Computed values

r²SCAN gives SrCaFeSnO6 in F-43m a density of states within about 0.2 eV of the Fermi level of 0.133 states/eV per atom, a spin polarisation near the Fermi level of 100 % and a largest spin moment on one atom of 3.469 μB. r²SCAN predicts that ordered SnCd0.5Hg0.5Te2 in P2/m has a density of states within about 0.2 eV of the Fermi level of 0.245 states/eV per atom. SOGGA predicts that VWO2 in R-3m has a density of states within about 0.2 eV of the Fermi level of 0.605 states/eV per atom and a mean Fermi velocity of 3.510 10⁵ m/s. WC predicts that CuAl6 in I4/mmm ((001) plane strained biaxially by -0.75%) has a density of states within about 0.2 eV of the Fermi level of 0.357 states/eV per atom. HISS gives Ta2Si in I4/mcm (+0.8% uniaxial strain along [100]) a density of states within about 0.2 eV of the Fermi level of 0.344 states/eV per atom, an energy relative to the unstrained cell of 0.724 meV/atom and a uniaxial stress, positive in tension of 2.050 GPa. r²SCAN predicts that Sc4C in Cmce has a density of states within about 0.2 eV of the Fermi level of 1.566 states/eV per atom. r²SCAN predicts that TiMo7 in Cmmm ((100) plane strained biaxially by -3%) has a density of states within about 0.2 eV of the Fermi level of 0.656 states/eV per atom, an energy relative to the unstrained cell of 45.05 meV/atom and a mean in-plane stress, positive in tension of -15.41 GPa. r²SCAN gives PtAu8 in I4/mmm a density of states within about 0.2 eV of the Fermi level of 0.278 states/eV per atom, a shear modulus (Hill average) of 23.35 GPa, a Young's modulus (Hill average) of 66.92 GPa, an elastic constant C11 of 195.6 GPa, an elastic constant C12 of 143.6 GPa and an elastic constant C13 of 157.6 GPa. HSE12s predicts that Rh4CuAl3 in Pmmm (at 1.5 GPa) has a density of states within about 0.2 eV of the Fermi level of 0.243 states/eV per atom. LDA gives CaPt2ZnGe in P4/nmm (on the lattice of CaPt2ZnSi) a density of states within about 0.2 eV of the Fermi level of 0.485 states/eV per atom. mBEEF gives V2TiSi2C5 in P3m1 ((0001) plane strained biaxially by -0.5%) (remark: doubtful: the average over energy may be far from the value at the Fermi level itself, and can even change the other way) a density of states within about 0.2 eV of the Fermi level of 0.376 states/eV per atom. HSE12 gives CaLaCu2Si4 in Amm2 a density of states within about 0.2 eV of the Fermi level of 0.236 states/eV per atom. r²SCAN gives HgBeP in P63/mmc a density of states within about 0.2 eV of the Fermi level of 0.311 states/eV per atom. r²SCAN predicts that TmCd3 in Pm-3m has a density of states within about 0.2 eV of the Fermi level of 2.153 states/eV per atom, a mean Fermi velocity of 2.210 10⁵ m/s, a spin polarisation near the Fermi level of -72.35 % and a largest spin moment on one atom of 1.397 μB. HSE06 gives titanium oxybromide (TiOBr) in Pmmn a density of states within about 0.2 eV of the Fermi level of 0.289 states/eV per atom. HSE06 gives RuCo2CuNiAl5 in Amm2 a density of states within about 0.2 eV of the Fermi level of 0.243 states/eV per atom. HSE06 predicts that cobalt(II) selenide (CoSe) in P42/mmc has a density of states within about 0.2 eV of the Fermi level of 0.569 states/eV per atom and a mean Fermi velocity of 4.414 10⁵ m/s. PBEsol gives WRh2Co in Cmcm a density of states within about 0.2 eV of the Fermi level of 0.863 states/eV per atom. LDA+U gives Ba2SrRuO6 in Fm-3m a density of states within about 0.2 eV of the Fermi level of 0.599 states/eV per atom, a spin polarisation near the Fermi level of 62.23 % and a largest spin moment on one atom of 0.996 μB. r²SCAN gives Sc2MoS in R-3m a density of states within about 0.2 eV of the Fermi level of 0.683 states/eV per atom, a mean Fermi velocity of 2.770 10⁵ m/s, a spin polarisation near the Fermi level of -5.10 % and a largest spin moment on one atom of 0.810 μB. PBEsol gives NiAgF4 in C2/m (in the PdAgF4 lattice) a density of states within about 0.2 eV of the Fermi level of 0.300 states/eV per atom and a largest spin moment on one atom of 0.781 μB. PBEsol+D3(BJ) gives Ca2Ag2GaSn3 in Cm (under an applied pressure of 0.5 GPa) a density of states within about 0.2 eV of the Fermi level of 0.398 states/eV per atom. LDA gives Sc2AsTe in R-3m (under uniaxial strain of +3% in the [11-20] direction) a density of states within about 0.2 eV of the Fermi level of 0.469 states/eV per atom, a mean Fermi velocity of 4.681 10⁵ m/s, an energy relative to the unstrained cell of 6.760 meV/atom and a uniaxial stress, positive in tension of 3.276 GPa. vdW-DF-C09 predicts that tantalum diselenide (TaSe2) in R3m (under an applied pressure of 6 GPa) has a density of states within about 0.2 eV of the Fermi level of 0.781 states/eV per atom, a mean Fermi velocity of 2.922 10⁵ m/s, a shear modulus (Hill average) of 49.18 GPa, a Young's modulus (Hill average) of 125.7 GPa, an elastic constant C11 of 199.8 GPa and an elastic constant C12 of 67.56 GPa. MS-PBEl gives Hf2TaS2Se4 in P3m1 a density of states within about 0.2 eV of the Fermi level of 0.293 states/eV per atom. vdW-DF2 gives MnN2Se2 in P-3m1 (-1.5% biaxial strain in the (0001) plane) a density of states within about 0.2 eV of the Fermi level of 0.268 states/eV per atom, a spin polarisation near the Fermi level of -49.77 % and a largest spin moment on one atom of 2.718 μB. optB88-vdW predicts that U2Ta in P6/mmm has a density of states within about 0.2 eV of the Fermi level of 1.583 states/eV per atom and a mean Fermi velocity of 2.098 10⁵ m/s. HSE06 gives Li2Ga3AlIn2 in Immm a density of states within about 0.2 eV of the Fermi level of 0.310 states/eV per atom. LDA predicts that CrNi5C2N2 in Cm (under an applied pressure of 1.5 GPa) has a density of states within about 0.2 eV of the Fermi level of 0.588 states/eV per atom. LDA predicts that 1T-nickel ditelluride in P-3m1 has a density of states within about 0.2 eV of the Fermi level of 0.550 states/eV per atom and a mean Fermi velocity of 5.745 10⁵ m/s. HSE06 gives RuCo2NiIrAl5 in Amm2 (remark: doubtful: the cells may be in different spin or electronic states, so their differences needn't come from the stated change) a density of states within about 0.2 eV of the Fermi level of 0.176 states/eV per atom. TASK predicts that PdAgBr6 in C2/m (+1.5% biaxial strain in the (001) plane) has a density of states within about 0.2 eV of the Fermi level of 0.353 states/eV per atom.